DFT results

ZrTeO4 (P2/c) by r2SCAN meta-GGA => magnetic moment 0.00 μB/atom